DFT results

Crystal & Symmetry & Case & Functional & Result \\
\hline
CrSO$_6$ & P4/mmm & - & CHGNet 0.3.0 (machine-learned potential) & C$_{44}$ 17.65 GPa; ν (Hill average) 0.265 \\
CrTiSiC$_3$ & P3m1 & using the WTiSiC$_3$ cell parameters & PBEsol+DMFT & highest long-lived on-site d-electron moment in the paramagnetic (PM) phase 1.484 Bohr magnetons; largest equal-time local magnetic moment of any d shell 2.306 Bohr magnetons \\
LaIrSbO$_6$ & P312 & biaxially strained by -3% in the (0001) plane & r2SCAN & calculated band-gap energy 0.00 eV \\
Na5PO4Te & P4/nmm & - & MACE-MPA-0 (machine-learned potential) & bulk modulus B$_0$ 32 GPa \\